Computed values

## C2H6 adsorbate on a dried a-SiO2 slab with strained, exposed Si and 1.4 free OH groups/nm², associative (non-dissociative) adsorption at 0.69 nm⁻²
r2SCAN+rVV10 results
remark: one small patch, and a learned potential made the glass; the surface is metastable, as it has a lower form
deformation energy of the surface: 0.01 eV
distortion energy of the adsorbate, E_dist,ads: 0.01 eV
interaction energy of adsorbate and substrate frozen in their adsorbed geometries: -0.36 eV
nonlocal dispersion contribution to the adsorption energy: -0.23 eV